formula & case & method & remark & Hf-N bond length (min) [Å] & Hf-N bond length (max) [Å] & d$_{min}$(Hf_ads–N_surf) [Å] & maximum Hf–N bond distance to the substrate [Å] & height z (z = 0 at the top heavy atom of the adsorbate-free surface) [Å] \\
\hline
θ-TaN(0001), with a full layer of NH in the places of the next N & Hf atom (in C6H18HfN3; bonded to 3 N, and to 3 N of the surface) of the adsorbed product of the step N-H* + Hf(NMe2)4 → N-Hf(NMe2)3* + HNMe2, coverage 1.12 per nm² & r2SCAN+rVV10 & an idealized termination; the program warned about the relaxation's electronic state; the product may have lower forms & 2.10 & 2.13 & 2.16 & 2.46 & 1.7 \\